Calculated properties

r²SCAN+rVV10 run on hydroxylated α-cristobalite SiO2(101) (single silanols, 4.9 OH/nm²), band of the rock of CH2 bonded to two C (the lower in wavenumber of 2 such; one mode per cell) at the reacting site after the step Ru(chd)(CO)3 → Ru(chd)(CO)2* + CO (chd = 1,3-cyclohexadiene), 1.6 nm² supercell (remark: the product may have lower forms) finished: share of the named motion in the band = 79 %